Simulation summary

Q: What does r2SCAN give for Ta at the Σ9 (114)[1-10] symmetric tilt grain boundary in bcc Mo (most stable site, one solute atom per 0.84 nm²)?
A: The nearest Mo neighbour distance from the Ta solute is 2.72 angstrom, the net Bader charge of the Ta solute is 0.84 e and the Ta solute Voronoi volume is 19.7 Å³.